Formula & Space group & System & Functional & Remark & Result \\
\hline
orthorhombic LiMnHfSe4 & Imma & temperature: 300, mass of: Hf, mass: 54.9 & Boltzmann equation in r2SCAN, with Hf's mass set to 54.9 & without scattering by spins & directionally averaged κL at 300 K from the r2SCAN phonon BTE with one element's mass altered 2.13 W/m·K; r2SCAN Boltzmann-transport lattice thermal conductivity κl along the best-conducting direction at 300 K after mass substitution on one element 3.13 W/m·K; smallest principal component of the lattice thermal conductivity tensor at 300 K from the Boltzmann transport equation with r²SCAN and a modified mass for one element 1.45 W/m·K; r2SCAN-BTE phonon thermal conductivity anisotropy factor (highest/lowest direction) at 300 K after changing the atomic mass of one element 2.16; orientationally averaged lattice thermal conductivity κl at 300 K with monoisotopic elements and mass substitution on one species (Peierls–Boltzmann equation, r2SCAN) 2.15 W/m·K; r2SCAN phonon thermal conductivity in the a direction at 300 K from Boltzmann transport theory with one element's mass artificially altered 1.81 W/m·K \\
orthorhombic Mg2VO3 & Immm & temperature: 300 & Boltzmann equation in r2SCAN+U & - & r2SCAN+U average phonon linewidth-to-frequency ratio at 300 K 0.6 %; off-diagonal share of the phonon thermal conductivity at 300 K (Hubbard-corrected r2SCAN) 0.80 % \\
triclinic Cu2ZnGeTe2S2 & P1 & - & HSE06 hybrid DFT & - & net magnetization 0.0 μB per atom \\
NaBiTe2 & I41/amd & - & r2SCAN+rVV10 & - & E_form -0.6 eV/atom \\
ZnBeSi2N4 & Pc & temperature: 300, grain: 50, mass of: Zn, mass: 28.0 & Boltzmann equation in r2SCAN, with Zn's mass set to 28 & - & relative coherence contribution to the lattice thermal conductivity at 300 K (BTE, r2SCAN, one element's mass changed) 0.37 %; relative weight of four-phonon processes in the scattering of heat-conducting phonons at 300 K after changing the mass of one atomic species (r2SCAN Boltzmann transport) 1.9 %; κ-weighted median phonon MFP at 300 K with mass substitution on one element (Boltzmann transport, r2SCAN meta-GGA) 189.5 nm; r2SCAN phonon thermal conductivity in the a direction at 300 K from Boltzmann transport theory with one element's mass artificially altered 49.67 W/m·K; phonon thermal conductivity along the b axis at T = 300 K from r²SCAN Boltzmann transport calculations with the mass of one atomic species modified 53.26 W/m·K; lattice thermal conductivity along the c axis at 300 K (BTE, r2SCAN, one element's mass modified) 63.32 W/m·K \\
K2MoO4 & C2/m & - & AMSET without the carriers' screening of phonons (r2SCAN's bands fitted to HSE06's, with spin-orbit coupling) & - & Fröhlich scattering fraction for electrons in the impurity-free crystal at 900 K 99 %; n-type power factor anisotropy at 900 K (AMSET, best-axis peak over worst-axis value at the same doping) 6.3; peak n-type thermoelectric power factor S²σ at 900 K along the most favorable axis, from AMSET 0.4 μW/(cm K²); AMSET n-type conductivity at 900 K for n = 10¹⁹ cm⁻³ 0.00 S/cm; electron drift mobility μ computed using AMSET at a carrier density of 10¹⁹ cm⁻³ and 900 K 0.0 cm² V⁻¹ s⁻¹ \\
monoclinic Mg3In2S6 & C2/m & - & r2SCAN meta-GGA & - & ion-clamped dielectric constant (r²SCAN) 6.06 \\
rhombohedral KMn4Se8 & R-3m & - & r2SCAN meta-GGA & - & E_form -0.8 eV/atom \\
monoclinic FeV2O6 & C2/c & - & r2SCAN+U with the gap of HSE06, with independent particles & - & film extinction coefficient at 193 nm 1.16; film refractive index at 193 nm 1.84 \\
monoclinic ordered Ga0.75Al0.25N & Pm & temperature: 300 & DFT (PBEsol) & - & c-axis lattice thermal conductivity at 300 K (BTE, PBEsol) 125.99 W/m·K \\
Ba2SmSbO6 & Fm-3m & - & r2SCAN+rVV10 & - & E_form -3.0 eV/atom \\
LaZrSbO6 & P312 & (2-1-12) surface & r2SCAN meta-GGA & - & surface formation energy 1.1 J/m2 \\